| Formula | Space group | System | Method | Remark | Solute–vacancy binding energy (positive = attractive) [eV] |
|---|---|---|---|---|---|
| V2N (divanadium nitride) | P-31m | vacancy-assisted Cd migration, on the V sublattice, in a pair with one V vacancy | PBEsol on r2SCAN geometries | not checked against measurements | 0.62 |